Computed values

formula, symmetry, system, functional, calculated VBM–CBM gap [eV]
TaMo2C, P63/mmc, -, r²SCAN, 0.0
Ba2Mg5Si3, P4mm, -, HSE, 0.0
RuCo4Ni3(110) surface, Pmm2, 4.1 Å thick film, PBEsol+DMFT, 0.0
ZnGePAs(010) surface, Cc, 11.8 Å thick film, r2SCAN+D3(BJ), 0.8
Sc4PdAg3, P4/mmm, "(110) surface, 11.8 Å film", HSE03, 0.0
In2Te5(II), -, -, MS-PBEl, 0.7
KBaHgBi, F-43m, -, GGA-PBEsol, 0.6
Ti4CoPd(101) surface, P4/mmm, 11.4 Å thick film, r2SCAN+rVV10, 0.0
Mn4ZnGaC2(11-20) surface, P-6m2, 5.7 Å thick film, r²SCAN, 0.0
Mg2Al2S2Se3, P-3m1, -, r2SCAN+rVV10, 2.0
ScAuIn(10-10) surface, P63/mmc, 16.5 Å thick film, SOGGA, 0.0
La4CoTe2(100) surface, I4/mmm, 9.7 Å thick film, HSE, 0.0